Computed values

amorphous-phase AlF3, reaction Al* + 3 F* + SiCl4(g) → Al vacancy + AlF2Cl(g) + SiFCl3(g) at a top Al atom (originally bonded to 5 F), surface unit cell of 1.39 nm²
functional: HSE06-D3(BJ)//r2SCAN+rVV10
remark: r2SCAN+rVV10 missed its lab check on which materials etch; one site of one small amorphous model
energy change of the overall reaction per etched atom: 3.65 eV

HfF4(100), reaction Hf* + 4 F* + 2 Zn(C2H5)2(g) → Hf vacancy + HfF2(C2H5)2(g) + 2 ZnF(C2H5)(g) at a top Hf atom (originally bonded to 6 F), 1.52 nm² cell
functional: HSE06-D3(BJ)//r2SCAN+rVV10
remark: r2SCAN+rVV10 missed its lab check on which materials etch
energy change of the overall reaction per etched atom: 5.41 eV